First-principles data

OH-terminated SiO2(101) (α-cristobalite, single silanols, 4.9 OH nm⁻²), etch step (*O)3Si(SH) + HF(g) + H2O(g) → (*O)2SiF(SH) + *OH + H2O(g) (HF breaking the Si-O back bond, with H2O as the proton's relay), cell area 1.63 nm²; RPBE//r2SCAN+rVV10 (remark: r2SCAN+rVV10 missed its lab check on barriers); barrier height ΔE‡ above the adsorbed pre-reaction complex 1.66 eV; energy of the transition state with respect to the infinitely separated reactants 0.88 eV; reverse barrier from the adsorbed products 0.06 eV